Computed values

According to RPBE//rev-vdW-DF2, MoO2I2 adsorbed on Al-precovered Mo(321) with 5.4 Al atoms per nm² (slab area 1.11 × 10⁻¹⁴ cm² per cell) (remark: the same calculation in rev-vdW-DF2 missed its lab check on clean surfaces; it may split as it lands; the clean surface was searched harder than the layer) has a change in adsorption energy from the clean surface (positive if weaker) of 1.23 eV.